1. Ta4Ni3Mg5O18 (P3): r2SCAN+U compression modulus 173 GPa
2. MoTaAlO6 (Cmmm): r2SCAN+rVV10 compression modulus 258 GPa
3. Bi4Mo8W18Rb (P4/mmm): DFT-r2SCAN compression modulus 113 GPa
4. Cu2ZrO4 (I41/a): r2SCAN+U compression modulus 214 GPa
5. Co3Mn2Ge (Cmmm): DFT-r2SCAN compression modulus 178 GPa
6. VF2 (vanadium(II) fluoride) (I4/m): r2SCAN+U compression modulus 45 GPa
7. Be5Sb2Te4 (I4_1/amd): r2SCAN+rVV10 compression modulus 59 GPa
8. Ba3MoO6 (P1): DFT-r2SCAN compression modulus 94 GPa
9. ZrZn2K2S5 (Cmcm): DFT-r2SCAN compression modulus 35 GPa
10. MoTi2Te2S4 (R-3m): DFT-r2SCAN compression modulus 30 GPa
11. TaHfBiO6 (P312): DFT-r2SCAN compression modulus 149 GPa
12. Hf3Pt3CuInSn2 (Imm2): DFT-r2SCAN compression modulus 155 GPa